Computed values

intermetallic BaGa2Sn in Pnma
functional: DFT-r2SCAN
formation energy per atom: -0.5 eV atom⁻¹

CaZrTeO6 in P-31c
functional: DFT-r2SCAN
magnitude of the O quadrupole coupling constant: 6.17 MHz
frequency of the uppermost O NQR line: 1.83 MHz

C6H15Cl3N3Sc in P21/m
functional: DFT-HSE06
calculated band gap Eg: 6.0 eV

GaTeI in Pmn21
functional: r²SCAN+rVV10
closest Ga–I contact distance: 2.53 Å
closest Ga–Te contact distance: 2.63 Å

Mg3Ti4(PO4)6 in P-1
functional: r²SCAN+U
rate of change of the band gap with pressure: 3.2 meV/GPa
calculated dE_g/d ln V: -0.37 eV
calculated direct-gap volume deformation potential aV: -0.46 eV
volume dependence of the magnetic moment, ∂ln m/∂ln V: 0.12
incompressibility K: 114 GPa

La5Ge2Te2 in Cmce
functional: r²SCAN+rVV10
PDOS(EF) of lanthanum 5d orbitals per eV per atom of La: 1.21
PDOS(EF) of lanthanum 4f orbitals per eV per atom of La: 0.098
PDOS(EF) of germanium 4s orbitals per eV per atom of Ge: 0.009
PDOS(EF) of germanium 4p orbitals per eV per atom of Ge: 0.13
PDOS(EF) of tellurium 5s orbitals per eV per atom of Te: 0.007
PDOS(EF) of tellurium 5p orbitals per eV per atom of Te: 0.066

LaBTeO5 in Pbca
functional: DFT-r2SCAN
closest B–O contact distance: 1.36 Å
closest Te–O contact distance: 1.87 Å
closest La–O contact distance: 2.46 Å

Bi3OTe3 in P63/m
functional: r²SCAN+rVV10
mean atoms-in-molecules (AIM) basin volume for Bi: 27.4 Å3
mean atoms-in-molecules (AIM) basin volume for O: 15.5 Å3
mean atoms-in-molecules (AIM) basin volume for Te: 41.9 Å3

intermetallic YMg2Ru in Cmcm
functional: DFT-r2SCAN
electronic density of states at the Fermi level N(EF): 0.59 per eV per atom

USi3 (uranium trisilicide) in Pm-3m
functional: DFT-r2SCAN
real part of the dielectric function at 633 nm: -2.1
Im(ε) at 633 nm: 26

potassium lithium indium chloride (KLiInCl3) in P21/m
functional: r²SCAN+rVV10 shifted to the HSE06 gap
direct optical absorption onset E_onset at 1 μm⁻¹: 4.03 eV
calculated absorption onset energy minus bandgap: 0.17 eV
direct optical absorption onset E_onset at 10 μm⁻¹: 4.06 eV
optical absorption coefficient for vertical transitions at a wavelength of 589 nm: 0.00 per μm
ideal solar cell efficiency η (thickness L = 0.5 μm, direct absorption): 0.0 %

Mg3Zr2Cu4 in P-3m1
functional: DFT-r2SCAN
remark: metallic, and in good metals electrons carry most of the heat
ratio of bulk to shear moduli (K/G): 1.97
vl: 5.29 km s⁻¹
transverse sound velocity: 2.91 km s⁻¹
average sound velocity: 3.24 km s⁻¹
Debye temperature TD: 378 K
theoretical minimum κL: 0.95 W/mK

intermetallic V4GaSn in P4/mmm
functional: DFT-r2SCAN
calculated energy gap including spin-orbit interaction: 0.00 eV

ZrCo2B2 in P21/m
functional: DFT-r2SCAN
plasma energy: 3.21 eV
Fermi-surface rms average of vF: 2.90 ×10⁵ m/s
λ × ρ0: 15.2 ×10⁻¹⁶ Ω m²
lowest free-carrier plasma energy: 2.12 eV
plasma frequency along the direction where it is highest: 4.09 eV
product of bulk resistivity and mean free path (ρ0λ) along the optimal axis: 10.5 ×10⁻¹⁶ Ω m²

NaIn(IO3)4 in P21/c
functional: r²SCAN+rVV10
rate of change of the band gap with pressure: 15.4 meV/GPa
calculated dE_g/d ln V: -0.62 eV
calculated direct-gap volume deformation potential aV: -0.45 eV
incompressibility K: 40.5 GPa

BaCoZnP in P4/nmm
functional: r²SCAN+rVV10
mean Bader charge on barium atoms: 1.15 e
mean Bader charge on cobalt atoms: 0.12 e
mean Bader charge on zinc atoms: -0.37 e
mean Bader charge on phosphorus atoms: -0.90 e